DFT results

Compound  Space group  Theory  Fractional change in magnetic moment per fractional change in volume  Bulk modulus of elasticity [GPa]
orthorhombic Fe8Sn2B3  #59  DFT-r2SCAN  0.79  148
hexagonal Y2Co3Ga  #194  DFT-r2SCAN  1.00  99.9
monoclinic MnPt5  #12  DFT-r2SCAN  0.40  236
monoclinic Co2Rh  #8  DFT-r2SCAN  0.67  225
tetragonal TaNbCrFe  #99  DFT-r2SCAN  4.86  194
rhombohedral CaMnIn4Se8  #160  r²SCAN+rVV10  0.08  57.2
cubic Ti6Os7Al16  #225  DFT-r2SCAN  1.98  164
MoCo2Ni  I4/mmm  DFT-r2SCAN  1.11  220
Rh2CoAl  Fm-3m  DFT-r2SCAN  0.36  219
tetragonal V5MoFe2  #139  DFT-r2SCAN  3.79  150
monoclinic La5Ru  #12  DFT-r2SCAN  6.55  21.9
Sr2MnPt3Si4  P-4m2  DFT-r2SCAN  0.54  111